We ran DFT (PBEsol) on an adsorbed Ir monomer at a type-B step (triangular microfacet) on Zr(0001) and found that its step-foot site energy referenced to the terrace is -0.609 eV.

When a Si atom (bonded to 3 H and Si) of intact adsorbed Si2H6 on hydroxylated (-111) face of monoclinic-phase ZrO2 bearing 4.5 bridging OH groups per square nanometer (coverage 0.75 per nm²) is calculated with r²SCAN+rVV10 (remark: a bond of the surface opens), the length of the shortest silicon–hydrogen bond is 1.49 Å, the d_max(Si–H) is 1.51 Å, the interatomic distance between bonded Si atoms is 2.38 Å and the height z (z = 0 at the top heavy atom of the adsorbate-free surface) is 1.7 Å.

We ran B3LYP-D4/C-PCM on the second intermediate of Si–Ge bond scission in Si(GeH3)(OH)2–GeH3 (SiGe cluster model) by aqueous F⁻ (6 further explicit waters, etchant at 1 mol/L, associative path; at this point: with the bond broken and a new group on the center) and found that its Si–Ge distance to the leaving group is 4.238 Å, its length of the new Si-F bond is 1.627 Å and its angle of the new bond relative to the bond to the leaving group is 147 degrees.

When the ligand transfer O* + CH3COCl → O-CO(CH3)* + Cl*, which hands Cl to a top Mo atom (originally bonded to 6 O) on clean α-MoO3(010) (1.29 nm² cell) is calculated with r²SCAN+rVV10 (remark: the slab may be too thin), the length of the newly formed Cl-Mo bond in the product is 2.50 Å and the length of the newly formed C-O bond in the product is 1.38 Å.

We ran DFT (PBEsol) on the band of the O-H stretch of weakly hydrogen-bonded OH bonded to Hf and Si (one mode per cell) at the reacting site after the step O-HfCl3* + H2Se → O-HfCl2(SeH)* + HCl (earlier: HfCl4 binds at O-H and loses Cl as HCl) on hydroxylated α-cristobalite SiO2(101) (single silanols, 4.9 OH/nm²) (1.6 nm² cell) (remark: not checked against measurements; the product may have lower forms; rough, from few k-points) and found that its infrared band strength per cell, summed over the two in-plane axes is 750 km/mol.

We ran RPBE//rev-vdW-DF2 on Al(CH3)2F/Ni2Al3(10-11) (Al-terminated) (remark: the same calculation in rev-vdW-DF2 missed its lab check on binding energies) and found that its ΔG of adsorption at 200 °C and a pressure of 10 Pa, harmonic adsorbate model is 0.18 eV, its ΔG of adsorption at 300 °C and a pressure of 10 Pa, harmonic adsorbate model is 0.44 eV and its ΔG of adsorption at 400 °C and a pressure of 10 Pa, harmonic adsorbate model is 0.70 eV.

We ran RPBE//r²SCAN+rVV10 on the removal of one surface atom as LaBr3(g) on hexagonal La2O3(0001) with 11.6 HBr nm⁻² adsorbed on the initially clean surface (1.20 nm² cell) (remark: not checked against measurements; a rebuilt layer, which a real surface needn't reach; an upper bound) and found that its ΔE_rem (minimum over sites found, any ligands supplied by the surface) is 3.03 eV.

We ran r²SCAN with a full core hole on an O atom (neighbours Ga at 1.82 Å (which has 4 O), In at 2.11 Å (5 O), In at 2.11 Å (5 O)) in amorphous InGaZnO4 with a low mass density of 4.75 g cm⁻³ (defect-free, quenched sample 5, 1 eV broadening, energy scale calibrated to ZnO's measured peak) (remark: such values missed their lab check; a learned potential made the glass) and found that its O K-edge onset energy (σ = 0.25 Mb) is 531.99 eV, its normalized first moment of the O K-edge XAS spectrum over 528–548 eV is 538.53 eV, its position of the 1st of 4 absorption peaks at the O K edge is 533.6 eV, its E_peak (O K-edge XAS, 2nd of 4 peaks) is 536.4 eV, its oxygen K-edge NEXAFS peak position (3rd peak out of 4) is 538.6 eV and its energy position of peak 4 of 4 in the O K-edge X-ray absorption near-edge structure is 546.6 eV.